Computed values

RPBE//rev-vdW-DF2 gives the reaction NiCl2* → NiCl* + Cl* on Al/Ni-terminated NiAl(110) precovered with 12.8 Al per nm² (0.94 nm² cell) (remark: the surface itself rearranges) a reverse activation barrier from the separately adsorbed products of 0.73 eV. DD-r2SCAN gives the Si_P defect in zinc-blende gallium(III) phosphide (ground-state structure at each charge state q) (remark: not checked against measurements) a relaxation volume ΔV_rel of the 0 charge state of 4.2 Å³, a rate of change of formation energy with (001) in-plane biaxial tensile strain at charge 0 of -27 meV/%, a strain derivative of the defect formation energy for uniaxial stress along [110] (tensile strain positive), charge state 0, minimum over defect orientations of -34 meV/% and a dE_f/dε for uniaxial stress ∥ [110] (ε > 0 in tension, q = 0, max. over orientations) of 8 meV/%. r2SCAN+rVV10//rev-vdW-DF2 predicts that the reaction CH2OH* → CH2* + OH* on Al/Cu-terminated η2-CuAl(001) (axes b < c < a) (remark: not checked against measurements) has a reaction energy relative to isolated adsorbed species, without coadsorbate interactions of -0.97 eV. RPBE//r2SCAN+rVV10 gives the removal of one surface atom as H2O(g) on HCl-adsorbed a-Al2O3 (7.2 HCl/nm², initially bare surface) (lateral cell area of 1.11 nm²) (remark: not checked against measurements; a rebuilt layer, which a real surface needn't reach; an upper bound; one patch of a glass that a learned potential made) a ΔE_removal at the most favorable site found, with any ligands drawn from the surface of 0.44 eV. r²SCAN predicts that a Ga atom (bonded to 5 O; 3.91 Å from the defect) at interstitial H (charge -1; as a hydroxyl; nearest metals Ga at 2.5 Å, Ga at 2.5 Å, Ga at 2.5 Å, Zn at 2.6 Å and Ga at 3.2 Å) in Ga-Zn-O in the amorphous phase (Ga:Zn at. ratio 5:1) (remark: not checked against measurements; a learned potential made the glass; metals trap two of the electrons; without the cell's charged background, about 0.2 eV higher per unit of positive charge; with the core hole its sign may differ) has a Ga 1s binding energy shift in the initial-state approximation, relative to the Ga mean in the pristine film of -0.43 eV and a ΔEB(Ga 1s, initial state) with respect to the same site in the defect-free cell of 0.12 eV. RPBE-D3(0) on r2SCAN+rVV10 geometries gives an isolated Br atom on free-standing pristine single-layer 1H-MoS2 (remark: r2SCAN+rVV10 missed the one such barrier measured; bonds of the sheet break open; new bonds form within the sheet; the top may be in a higher spin state; the atom probably desorbs more easily than it passes; partly strain, at r2SCAN+rVV10's lattice constant) an Ea for sheet penetration from the landing site of 8.88 eV. r2SCAN on r2SCAN+rVV10 geometries predicts that reacted WF6 (turned into F6OW (with O from the slab, on Al)) on (10-10) surface of AlN with one OH group bound to each outermost aluminum atom and one hydrogen atom to each outermost nitrogen atom (surface coverage 1.08 nm⁻²) (remark: the surface is metastable, as it has a lower form; other products may be lower) has a vacuum level with the adsorbate relative to that of the adsorbate-free surface of 0.84 eV. LAK ΔSCF on r2SCAN geometries predicts that an In atom (with a share of the trapped electrons; neighbours O at 2.06, 2.13, 2.19 and 2.28 Å; nearest metal In at 2.78 Å; 1.75 Å from the defect) at an O vacancy holding one H (charge -1; as H on metal; the missing O was bonded to 3 In; nearest metals In at 1.7 Å, In at 1.9 Å, In at 2.2 Å, In at 3.3 Å and In at 3.7 Å) in In-Zn-O in the amorphous phase (In:Zn at. ratio 2:1) (remark: not checked against measurements; a learned potential made the glass; it may ionize in a larger cell; metals trap two of the electrons, and in HSE06 such forms are almost never as stable as charge +1; without the cell's charged background, about 0.2 eV higher per unit of positive charge) has a ΔBE(In 3d) relative to the In mean in the defect-free film of -0.45 eV. PBEsol on r2SCAN+rVV10 geometries predicts that an unsupported 6-cation-layer Hf0.5Zr0.5O2 (101) slab cleaved from the tetragonal P42/nmc phase (indices defined for lattice constants 3.6, 3.6, 5.2 Å, hafnium and zirconium occupying alternate planes, double-sided adsorption with 2 H2O per side in a 45 Å² cell) (remark: not checked against measurements; sensitive to the arrangement of H) has a size of the vacuum-level shift from one face to the other of 0.28 eV. r2SCAN+rVV10 with PBEsol's Born charges and ε∞ gives perovskite SrHfO3 with 1 Bi for Sr and 1 K for Sr in 8 formula units (lowest arrangement found, stress-free, space group Pm, pseudocubic axes a ≤ b ≤ c, single domain at 0 K and fixed strain) (remark: this method missed its lab check; the cell is polar, so this may be a frozen ferroelectric's response) an avg. static dielectric constant κ of 38.2, an εa(0) of 34.5, a static permittivity εb of 48.0 and a c-axis static κ of 32.2. r2SCAN+rVV10 predicts that Ca-Zr co-doped wurtzite GaN with 16.7% Ca and 16.7% Zr on the cation sites ((0001) film, -2% epitaxial strain, one Ga32Ca8Zr8N48 SQS supercell) (remark: not checked against measurements) has an ε⊥(0) relative to c at fixed strain of 11.40 and an ε33^S (static) of 13.24. r²SCAN predicts that LuAlSi (lutetium aluminum silicide) (Cmcm) (remark: not checked against measurements) has an electron-phonon coupling constant λ of 0.271, an electron–phonon transport coupling parameter λtr for current along a of 0.281, a transport electron-phonon coupling constant λtr along b of 0.273, a λtr,c of 0.257 and an ω_log of 21.1 meV. r²SCAN predicts that a nearest-neighbor N_C–Mg_C pair in diamond (carbon) (ground-state structure at each charge state q) has a trap level Et − Ev (-/0) of 1.74 eV, a shift per unit pressure of the (0/-1) defect level measured from the valence band edge, ET − EV of 1 meV/GPa and a pressure coefficient of EC − ε(0/-1) of 4 meV/GPa. HISS + one-dimensional multiphonon theory with HSE06 coupling gives the Ti_La defect in A-lanthana (spin-polarized, total moment 1 μB at charge state 0 and 0 μB at charge state -1, not the lowest-energy structure but a metastable one at charge state 0) (remark: the spin is unsure; a lower electronic state was found; one vibration describes it poorly; such values missed their lab check badly, and real capture can be far faster) an electron capture cross section by direct multiphonon emission at 300 K for the defect in charge state 0 of 1.7e-19 cm². PW6B95-D3(BJ)//ωB97X-D3(BJ) gives the gas-phase ligand exchange Mo(CH2CHCH2)4 + Si2H6 → MoH(CH2CHCH2)3 + CH2CHCH2SiH2SiH3 (remark: not checked against measurements) a ΔrH(298 K) of 56.2 kJ/mol. PBEsol predicts that substitutional Cl on a Ti site at the C54 TiSi2(001)/N-terminated wurtzite AlN(000-1) coincidence interface (1 solute per 0.79 nm², 4:9 surface-cell coincidence, twist 0.1°, AlN strain 2.5% and 1.9%, axes set so that a < b < c) (remark: the same calculation in r2SCAN missed its lab check; an idealized interface, with no sites tried inside the AlN; may depend strongly on the coverage; the conductor would break within itself first; the fracture surfaces are metastable) has a ΔW_sep per solute atom (Rice-Wang), solute on the TiSi2 fracture surface, negative for embrittlement of -4.05 eV.